First-principles data

With optB88-vdW//rev-vdW-DF2, we obtain for the H-transfer step from adsorbed AlHBr2 to the W(110) surface, AlHBr2* → AlBr2* + H* (remark: this method puts whole depositions too far uphill; a bond is so stretched that an adsorbate may be little more than its pieces) a reaction energy with each species adsorbed separately of -0.33 eV.
With HSE06-D3(BJ)//r²SCAN+rVV10, we obtain for the reaction NH2* → NH2(g) (desorption of a radical) at a surface Si atom on otherwise H-covered 4H-SiC(0001) (a neighbouring Si bears H, 0.98 nm² cell) (remark: not checked against measurements) a desorption energy (E_des) of 4.73 eV.
Calculations on GeH4 adsorbed on a bare TiN(100) slab (coverage 0.86 per nm², intact) with r²SCAN+rVV10 (remark: this method missed its lab check; the program warned about an electronic state) yield an E_ads (negative for stable adsorption) of -0.45 eV.
With DD-r²SCAN, we obtain for V(O)-C(O) in ferroelectric orthorhombic hafnia (in its lowest form at each charge) (remark: not checked against measurements) a lowest eigenvalue of the elastic dipole tensor in charge state -4, with the Fermi level at the VBM (positive for lattice expansion) of -1.1 eV, an intermediate principal component of the defect elastic dipole in charge state -4, Fermi energy at the valence-band maximum, positive for a defect that expands the host of 24.4 eV and a largest principal elastic dipole component, q = -4, Fermi level referenced to and set at the VBM (positive sign for lattice dilation) of 28.0 eV.
With r2SCAN meta-GGA, we obtain for tetragonal Hf0.5Zr0.5O2 in P42/nmc with Gd at 12.5% and Ce at 6.25% of the cation sites and O vacancies at 3.12% of the O sites for charge neutrality (stress-free, one quasi-random Hf13Zr13Gd4Ce2O62 cell) (remark: not checked against measurements; the tetragonal cell is distorted, and is tetragonal only on average; nearer to cubic than to tetragonal; 4f levels left out) a theoretical bandgap (counting any defect levels) of 2.14 eV.
With ωB97X-D3(BJ), we obtain for the gas-phase reaction H2O + Si(CH3)(OSiH3)3 → CH4 + Si(OH)(OSiH3)3 (second reactant: a molecular model of a methyl; surface modeled: a low-k organosilicate) a d(H–C) of the new bond in the first product of 1.10 Å, a Mayer bond order of the first product's new hydrogen–carbon bond of 1.00, a new Si–O bond length in the second product of 1.63 Å, a Mayer bond order of the new Si-O bond in the second product of 1.34 and a partial atomic charge (Hirshfeld) of the reaction-center Si in product 2 of 0.61 e.
Calculations on an O atom (bonded to 1 In and 2 Ga; 2.70 Å from the defect) at interstitial H (charge -1; as a hydroxyl; nearest metals Ga at 2.3 Å, In at 2.6 Å, In at 2.7 Å, Ga at 2.7 Å and In at 2.9 Å) in amorphous mixed oxide of indium, gallium and zinc in the atomic proportions 2:2:1 with LAK on r²SCAN geometries (remark: such values missed their lab check; a learned potential made the glass; the structure isn't a minimum in HSE06; metals trap two of the electrons, and in HSE06 such forms are almost never as stable as charge +1) yield a ¹⁷O QCC (C_Q) of 4.78 MHz.
With r²SCAN on r²SCAN+rVV10 geometries, we obtain for a C atom (in C4H12NOSi; bonded to 3 H and N; one of 2 alike) of the adsorbed product of the step O-SiMe2(NMe2)* + N2O → O-SiMe(NMe2)(OMe)* + N2 (earlier: SiMe2(NMe2)2 binds at O-H and loses NMe2 as HNMe2) on (101) face of alpha-cristobalite SiO2 carrying 4.9 hydroxyls per square nanometre as single silanols (coverage 0.61 per nm²) (remark: the product may have lower forms) a ground-state QTAIM charge of C of 0.33 e, a Bader charge of C with the core hole (hole charge included) of -0.78 e, a gain in QTAIM electron population of the adsorbate due to the core hole (exaggerates the charge transfer) of 0.07 and a range of initial-state C 1s core-level shifts among like atoms (max − min) of 0.23 eV.
With r²SCAN+rVV10, we obtain for near-interface V_S, amorphous HfO2 on 1L MoS2 (1.5 Å into the monolayer MoS2 from interface 1, total charge 0, reaction: the S vacancy + H2 → 2 H on its cations) (remark: one path at one site in one model; a lower spin state wasn't relaxed; not checked against measurements) a forward reaction barrier of 0.44 eV and an activation energy of the reverse reaction of 0.87 eV.
With r2SCAN meta-GGA, we obtain for chlorine substituting for oxygen in amorphous gallium zinc oxide with Ga:Zn = 5:1 (at an O site originally bonded to Ga at 1.87 Å, Ga at 1.93 Å, Ga at 1.95 Å) (remark: a learned potential made the glass; not checked against measurements; one site in one model; includes a lasting rearrangement of the glass) a ΔE_rxn of O vacancy filling (½Cl2 reference, charge 0 → +1, EF = EC, negative when favored) of -1.44 eV and a ΔE_rxn of O vacancy filling (½Cl2 reference, charge +2 → +1, EF = EC, negative when favored) of -1.67 eV.
With r²SCAN+rVV10, we obtain for polar orthorhombic (Pca21) HfO2 with In on 3.12% of the cation sites and Nb on 3.12% of the cation sites (stress-free, one quasi-random Hf30InNbO64 cell, uniform polarization reversal with the polar and spacer layers swapping roles) an average anion displacement during polarization switching, measured against the cations of 0.570 Å and an effective charge per anion over the polarisation reversal path of -1.95 e.
Calculations on layered hexagonal AlN, held flat, with Ge substituted on 6.25% of cation sites and 2.08% of cation sites left vacant for charge compensation (stress-free, one quasi-random Al44Ge3N48 cell) with r²SCAN+rVV10 (remark: not checked against measurements) yield an a lattice parameter of 3.289 Å and a c of 4.161 Å.
Calculations on the reaction Zr-O + HF → Zr-F + H-O of one molecule with one Zr-O bond in amorphous phase of Zr2Al2O7 (lowest found in a search over such bonds) with PBE0-D3(BJ) on r²SCAN+rVV10 geometries (remark: the same calculation in r2SCAN+rVV10 missed its lab check on reaction energies; a learned potential made the glass; the search is unsure in glasses with a metal) yield a net reaction energy E_rxn (reference: molecule in vacuum and empty glass matrix, negative values favorable) of -1.31 eV.
Calculations on the formation of [Co(C3H3N2)(H2O)5]²⁺ from [Co(H2O)6]³⁺ and C3H3N2⁻ in aqueous solution with release of H2O (ligand, in any protonation state: imidazole) with ωB97M-V/C-PCM//B3LYP-D4 with no outer waters (remark: the same calculation in ωB97M-V/SMD missed its lab check; a ligand is largely a radical, so the oxidation state is only formal) yield a base-10 logarithm of the binding constant K at 25 °C of 50.0.
With detailed balance with unit sticking on optB88-vdW//rev-vdW-DF2, we obtain for SiH3OC(CF3)(CHC(CF3)(O)) on Rh(211) (remark: the same calculation in rev-vdW-DF2 missed its lab check on binding energies; some starts fell apart, so it may be short-lived) a log10 k_des (s⁻¹) at 200 °C of -7.4, a log10 k_des (s⁻¹) at 300 °C of -2.8 and a log10 k_des (s⁻¹) at 400 °C of 0.4.
Calculations on a substitutional fluorine impurity (F_O) in amorphous In-Ga-Zn-O of composition In:Ga:Zn = 2:1:2 (at an O site originally bonded to Ga at 1.78 Å, Ga at 1.91 Å, In at 2.15 Å) with DD-PBE0 (remark: a learned potential made the glass; not checked against measurements; one site in one model) yield a ΔE_rxn of O vacancy filling (½F2 reference, charge 0 → +1, EF = EC, negative when favored) of -4.04 eV and a ΔE_rxn of O vacancy filling (½F2 reference, charge +2 → +1, EF = EC, negative when favored) of -4.37 eV.
Calculations on a vacancy of Al next to interstitial H in alpha-Al2O3 [R-3c] (in its lowest form at each charge) with DD-r²SCAN (remark: the spin is unsure; not checked against measurements) yield a trap level Et − Ev (-/0) of 2.46 eV, a ∂(ε(0/-1) − E_VBM)/∂P of 1 meV/GPa and a rate of change with pressure of EC − ET for the (0/-1) level of 50 meV/GPa.
With GGA-PBEsol, we obtain for Ir substituting for Al at the coincidence interface of IrAl(110) with Ta-terminated WC-type TaN(0001) (one antisite atom per 1.14 nm², matched at 9:16 surface cells, rotated by 5.9°, TaN strained by -0.4% and -4.2%) (remark: not checked against measurements; an idealized interface, with no sites tried inside the TaN) a lowest segregation energy, referenced to a substitutional site in bulk IrAl (negative values favour segregation) of -2.38 eV.
Calculations on the gas-phase dissociative ionization e⁻ + TiF4(NH3) → TiF4⁺ + NH3 + 2 e⁻ with B2GP-PLYP-D3(BJ)//ωB97X-D3(BJ) (remark: not checked against measurements) yield a thermochemical threshold Eth(0 K) of 15.17 eV.
Calculations on a two-atom system of uncharged Kr and Hg in free space (lowest electronic state found, positive if the Hg end is positive) with scalar-relativistic r²SCAN yield a μ(R = 0.35 Å) of -2.82 D, a μ(R = 0.4 Å) of -2.56 D, a μ(R = 0.45 Å) of 0.18 D, a μ(R = 0.5 Å) of 1.43 D, a μ(R = 0.6 Å) of -1.23 D and a μ(R = 0.7 Å) of -3.40 D.
Calculations on Ar_Al at the 1/2⟨110⟩ edge dislocation in aluminum [Fm-3m, #225] (Burgers vector 1/2⟨110⟩, line along ⟨112⟩, glide plane (111), one defect per 9.8 Å of line) with RPBE on PBEsol geometries (remark: the same calculation in r2SCAN missed its lab check) yield a segregation energy to the dislocation, sign chosen so that positive means attraction of 1.27 eV.
Calculations on Co cluster with 5 atoms on Ti(0001) (lowest form found, unreacted with the surface) with RPBE (remark: the same calculation in r2SCAN+rVV10 missed its lab check; a larger cell may hold a lower, longer shape; the slab's magnetism may be an artefact; its magnetic state differs between methods) yield an energy per atom to break the cluster up completely into isolated adatoms on the surface of 0.08 eV, an energy required to detach a single atom from the cluster onto the bare surface as an isolated adatom of 0.10 eV, a ΔE per atom relative to bulk metal of -0.05 eV, a mean adsorption energy per atom relative to free atoms (positive = exothermic) of 4.40 eV and an energy to split into supported clusters of 3 and 2 atoms of 0.22 eV.
With PBEsol on r²SCAN+rVV10 geometries, we obtain for a ferroelectric Pca2_1 Hf0.5Zr0.5O2(001) film sandwiched between Ti-terminated TiC(111) electrodes under short-circuit conditions (8 cation planes thick, ordered alloy, rock-salt TiC strained to fit the film, abrupt single-domain model, polarization counted from cubic fluorite) (remark: the same calculation in r2SCAN+rVV10 missed its lab check; includes any change in the interface's bonding) a Φn(P away from electrode) − Φn(P toward electrode) of 0.20 eV.
Calculations on the reaction cyclo[CH2CH2CH2CHCH]* → cyclo[CH2CH2CHCHCH]* + H* on Mo/Si-terminated tetragonal MoSi2(110) with optB88-vdW//rev-vdW-DF2 (remark: the same calculation in rev-vdW-DF2 missed its lab check) yield an activation energy from the adsorbed reactant of 0.70 eV and a transition-state energy relative to the gas-phase reactant of -0.43 eV.
With r2SCAN meta-GGA, we obtain for nitrogen substituting for oxygen in amorphous InGaZnO4 (at an O site originally bonded to Ga at 1.85 Å, Zn at 2.05 Å, In at 2.16 Å, In at 2.55 Å) (remark: a learned potential made the glass; not checked against measurements, and a related check on crystals missed; one site in one model) a ΔE_rxn of O vacancy filling (½N2 reference, charge 0 → -1, EF = EC, negative when favored) of 0.06 eV and a ΔE_rxn of O vacancy filling (½N2 reference, charge +2 → -1, EF = EC, negative when favored) of 0.55 eV.
With DFT-LDA, we obtain for wurtzite Ga0.75Sc0.25N with Lu on 4.17% of the cation sites (stress-free, one quasi-random Ga34Sc12Lu2N48 cell, single domain) (remark: not checked against measurements) an elastic constant C11 of 292 GPa, an elastic constant C12 of 146 GPa, an elastic constant C13 of 126 GPa, an elastic constant C33 of 247 GPa and an elastic constant C44 of 76 GPa.
Calculations on an Al atom (bonded to 5 O at 1.81 to 1.97 Å; 2.1 Å from the defect's centre; 1.8 Å into the amorphous Al2O3 from the interface at the Ga face (0001) of Al0.25Ga0.75N) at an O vacancy (charge 0; 0.8 Å into the amorphous Al2O3 from the interface at the Ga face (0001) of Al0.25Ga0.75N) in a stack of Al2O3 on (0001) Al0.25Ga0.75N with r²SCAN ΔSCF on HSE06 geometries (remark: atoms' shifts narrowly missed their lab check; one small model of the interface; the glass has partly ordered; the frozen core made Al's shifts 12% off in test molecules) yield an Al 2p chemical shift relative to the same atom in the absence of the defect of 0.26 eV.
Calculations on Ru(cyclo[C(CH2)CHCHCHCH])(MeCp) adsorbed on Ru(0001) with r²SCAN+rVV10//rev-vdW-DF2 (remark: the same calculation in rev-vdW-DF2 missed its lab check) yield a formation energy referenced to solid Ru and gas-phase CH4 and H2 of 11.40 eV.
Calculations on a 5-layer stack of MoS2 in AbA BcB CbC BcB CaC stacking (sites lettered from the bottom, anions in capitals) with r²SCAN+rVV10 (remark: not checked against measurements) yield an avg. ESP at layer 5 atoms minus avg. ESP at layer 4 atoms (bottom-up numbering) of -61.8 mV and a Δne transferred upwards from layer 4 to layer 5 of 1.79 ×10¹² cm⁻².
With scalar-relativistic PBE0, we obtain for a two-atom system of uncharged Cl and V in free space (lowest electronic state found, classical scattering by the repulsive part of the potential, by centre-of-mass energy) (remark: not checked against measurements) a transport cross section at 100 eV of 3.19 Å², a transport cross section at 300 eV of 1.89 Å², a transport cross section at 1000 eV of 0.918 Å² and a transport cross section at 3000 eV of 0.414 Å².
With RPBE//rev-vdW-DF2, we obtain for bond scission in CH4* yielding CH3* + H* on Si-terminated TiSi(210) (axes chosen so that b < c < a) (remark: the reactant is unbound in this method, so this means little) an activation energy from the adsorbed reactant of 1.30 eV.
Calculations on the gas-phase dissociation SiH2(iPr)⁺ → SiH(iPr) + H⁺ with ωB97M-V//ωB97X-D3(BJ) (remark: not checked against measurements) yield a ΔE of dissociation at 0 K of 9.36 eV.